We ran DFT (r2SCAN) on neutral Si on the Ga site in Ga₂CdSiO₆ (space group P3̄m1) (40-atom simulation cell, with respect to the elemental phases) (remark: doubtful) and found that its defect formation energy is -1.18 eV. When AuPd₃P₈ (space group R3̄) is calculated with hybrid DFT (HSE06), the bulk elastic modulus is 151 GPa.